| Formula | Symmetry | System | Method | Remark | Result |
|---|---|---|---|---|---|
| D022 tantalum trialuminide | No. 139 | substitutional Li impurity at the Ta site (LiTa), 1 in 9 | PBEsol | - | density of states N(E) averaged over approximately EF ± 0.4 eV 0.218 states/eV per atom |
| intermetallic Ba3Ag5 | - | slab cut parallel to the (110) plane, about 9 Å thick | AM05 | - | density of states N(E) averaged over approximately EF ± 0.2 eV 0.496 states/eV per atom |
| intermetallic RhCoAl2 | No. 225 | - | LDA | - | density of states N(E) averaged over approximately EF ± 0.4 eV 0.419 states/eV per atom |
| In6PAs2Sb3 | No. 156 | substitutional Ge impurity at the As site (GeAs) (site 2 of 2), 1 in 6 | r2SCAN | - | lattice parameter a 4.446 Å; unit-cell parameter c 21.94 Å; average nearest-neighbor distance at the 4-coordinate dopant site 2.628 Å; volume change per atom -0.137 % |
| Ge7Sb | R3m | - | LDA (VWN) | doubtful: it includes the strain energy of another functional's geometry | alloy formation energy referenced to the R-3m phases of antimony and germanium 45.68 meV atom⁻¹ |
| L12 Pd3Sn | - | - | LDA+SOC | - | calculated E_LUMO − E_HOMO 0.000 eV |
| Ca3Sn2PbHg3O6Cl6 | No. 8 | - | HSE12s | doubtful: it includes the strain energy of another functional's geometry | enthalpy of mixing ΔH_mix from the Cm end members CaPbHgO2Cl2 and CaSnHgO2Cl2 -4.631 meV atom⁻¹ |
| InVCGe | No. 160 | free-standing 2D crystal, 3 layers | LDA | doubtful | work function Φ 4.14 eV |
| YSc2Pd3 | P4/mmm | (110) surface, 7.1 Å film | HSE06 | - | density of states N(E) averaged over approximately EF ± 0.2 eV 0.498 states/eV per atom |
| Be2GeSiAs2P2 | P1 | - | r2SCAN | - | average electron effective mass 0.31 m0 |
| titanium tantalum niobium oxide (Ti2TaNbO8) | No. 71 | - | PBEsol | doubtful | ΔHf -2.90 eV/atom |
| Mg3Rh3In | R-3m | Ir substituting for Rh, 1 in 12 | TM | - | density of states N(E) averaged over approximately EF ± 0.4 eV 0.313 states/eV per atom |
| intermetallic Nb5VW4 (101) | No. 123 | 12.5 Å film | r²SCAN+rVV10 | - | calculated energy gap 0.00 eV |
| Hf4FeSi | P4/mcc | - | SevenNet-l3i5 (machine-learned potential) | - | K0 139 GPa |
| intermetallic Y6Cu2Zn3Ag | No. 107 | - | PBEsol | - | K0 72 GPa |
| SnGe11Si2 | No. 8 | neutral Si vacancy (VSi) (site 1 of 2), 42-atom cell | HSE06 | doubtful: the moment doesn't fit the electron count, so bands are partly filled on this k-mesh | calculated E_LUMO − E_HOMO 0.000 eV; cell spin magnetic moment 1 μB; largest single-site spin moment (m_max) 0.119 μB |
| molybdenum vanadium oxide (Mo2VO6) | No. 136 | neutral Mo antisite on the vanadium site (Mo_V), 36-atom cell | r2SCAN | - | density of states N(E) averaged over approximately EF ± 0.4 eV 0.376 states/eV per atom; spin polarization P close to the Fermi level 19.61 %; cell spin magnetic moment 7.469 μB; largest single-site spin moment (m_max) 1.319 μB |
| intermetallic La5CoAu2 (010) | No. 55 | 18.6 Å film | r2SCAN | - | work function Φ 2.65 eV |
| SnSiGe2Se8 | No. 5 | - | LDA | - | directionally averaged hole effective mass (harmonic mean) 0.519 m0 |
| RuPS (100) | No. 14 | 16.0 Å film | rSCAN | - | EA 4.81 eV |
| La3AlGa4SnO14 | No. 143 | - | EV93 | - | calculated energy gap 4.23 eV |
| TiTaNi2Al3Si | No. 25 | - | r2SCAN | - | elastic Debye temperature θD 425.1 K |
| vanadium cadmium iodide (VCdI4) | No. 12 | - | rVV10 | - | softest optical mode frequency at q = 0 (negative if unstable) 49.00 1/cm |
| intermetallic BaLa3 (110) | No. 123 | 7.9 Å film | vdW-DF-cx | - | density of states N(E) averaged over approximately EF ± 0.2 eV 1.721 states/eV per atom |
| TiAuZn2 | Fm-3m | - | PBEsol | - | density of states N(E) averaged over approximately EF ± 0.4 eV 0.794 states/eV per atom |
| α-diplatinum silicide | - | substitutional Co impurity at the Pt site (CoPt), 1 in 16 | r2SCAN | - | average nearest-neighbor distance at the 10-coordinate dopant site 2.635 Å; volume change per atom -1.718 % |
| Bi2Si3O9 | P63/m | Ru substituting for Bi, 1 in 4 | optPBE-vdW | - | calculated maximum gap around the Fermi energy 1.100 eV; calculated E_LUMO − E_HOMO 0.000 eV |
| Sc2S2BrI | - | neutral I vacancy (VI) in a sheet, 36-atom cell | LDA | doubtful | work function Φ 4.47 eV |
| rubidium sodium cadmium oxide (RbNaCdO2) | No. 15 | (001)-oriented surface, 4.8 Å film | HSE12s | - | calculated energy gap 2.30 eV |
| intermetallic Pt2Sn3 | No. 194 | - | r²SCAN+rVV10 | - | density of states N(E) averaged over approximately EF ± 0.4 eV 0.306 states/eV per atom |
| LiCu2SbS4 | No. 7 | - | PET-OMAD-S (machine-learned potential) | - | K0 54 GPa |
| TaMo3 | P4/nmm | Zr substituting for Ta, 1 in 8 | PET-OMat-S (machine-learned potential) | - | energy of substitution 0.43 eV |